When ScY2N3 in P-3m1 is calculated with MS2 (remark: doubtful: the gap is so narrow that the bands may be inverted), the electron effective mass m* is 0.19 m_0. When Sc3Al2N5 in R-3m (+2% biaxial strain in the (11-20) plane) is calculated with PBE, the energy relative to the unstrained structure is 11.97 meV atom⁻¹ and the mean in-plane normal stress in the tension-positive convention is 9.192 GPa. We ran PBE on HgMg3S4 in P3m1 (remark: doubtful) and found that its average high-frequency dielectric constant is 5.102 and its directionally averaged long-wavelength refractive index is 2.259. We ran LDA on Sn2CdO3 in Cmme (cell parameters taken from Sn2ZnO3) and found that its D(E) averaged from about 0.4 eV below to about 0.4 eV above E_F is 0.183 states/eV per atom. When Zn3S2Se in P3m1 is calculated with HSE06@PBE, the calculated minimum direct energy gap is 2.586 eV. We ran PBE on Zn4GeSiO8 in I-4 (uniaxial strain ∥ [100]: +1.5%) and found that its electron effective mass m* is 0.30 m_0. We ran PBE on CuInSe2 in Pmn2_1 ((010) in-plane biaxial strain of -1%) and found that its unit-cell edge length a is 4.150 Å, its lattice parameter b is 8.439 Å, its c is 5.784 Å, its density ρ is 5.514 g/cm³, its mean nearest-neighbour (NN) spacing is 2.478 Å and its minimum distance from Se to its nearest neighbors is 2.413 Å. In experiments on unstrained CuInSe2 (tetragonal, I-42d), the density is 5.78 g/cm³. We ran PBE0@PBE on rorisite (CaFCl) ((100) in-plane biaxial strain of +1.2%) and found that its calculated minimum direct energy gap is 8.210 eV.